First-principles data

Q: What does HSE06 give for non-defect Zn-O bond near the interface of a-In₃GaZn₂O₈ covered by a-Al₂O₃ (0.6 Å into the amorphous In3GaZn2O8 from interface 2, total charge 0, reaction: Zn-O + H2 → Zn-H + H-O) (remark: one path at one site in one model; may include a change elsewhere in the stack; the top is that of the reactants' approach, before the bond breaks; not checked against measurements)?
A: The transition-state energy, E_TS, with the bare neutral site and H₂ in the gas phase as the energy zero is 1.87 eV.

Task: estimate the r2SCAN+rVV10 result for near-interfacial oxygen vacancy in the HfO₂/Si(001) system (6.5 Å into the amorphous HfO2 from interface 1, the upper (001) face of Si against HfO2, total charge 0, reaction: the O vacancy + H2 → 2 H on its cations) (remark: one path at one site in one model; the H2 is bound to the site; a doubtful saddle; no saddle lies above both ends; not checked against measurements).
Answer: transition-state energy, E_TS, with the bare neutral site and H₂ in the gas phase as the energy zero 0.54 eV